First-principles data

InPdSr [P6̄2m] / HSE06 hybrid DFT (remark: doubtful) / density of states N(E) averaged over approximately EF ± 0.2 eV: 0.444 states/eV per atom
Lu₂Ba₂O₅ [Ima2] / r2SCAN meta-GGA / electron effective mass m*: 0.52 m₀
PtFe₅Mn₂ [P4mm] / vdW-DF2 / E_f: 0.00 eV/atom
CuKH₃ [P6₃/mmc] / DFT (PBEsol) / lowest Γ-point phonon frequency excluding acoustic modes (imaginary reported as negative): 81.24 cm-1
CaLaAuZn [F-43m] / HSE06 hybrid DFT / density of states N(E) averaged over approximately EF ± 0.2 eV: 0.545 states/eV per atom / average vF: 4.852 10⁵ m/s
Na₅H₄F [R3̄m], -1% biaxial strain in the (0001) plane / vdW-DF / electron effective mass m*: 0.53 m₀
Pu [Fm3̄m] / PBEsol+SOC (remark: not the ground state) / magnetic moment per atom: 3.71 μB per atom
AlTa₂C MAX phase [P6₃/mmc] / HSE12s+SOC / calculated Eg: 0.00 eV [measured: band gap 0 eV (211 MAX phase, a metal, no gap)]